When Li2Ba2AsBi [Pmma] is calculated with vdW-DF-C09 (remark: doubtful: it includes the strain energy of another functional's geometry), the energy relative to the P-6m2 ordering is 2.375 meV atom⁻¹. We ran HSE06 on In4AuAg [Ama2] (remark: doubtful: it includes the strain energy of another functional's geometry) and found that its energy relative to the P-6m2 ordering is -3.042 meV atom⁻¹.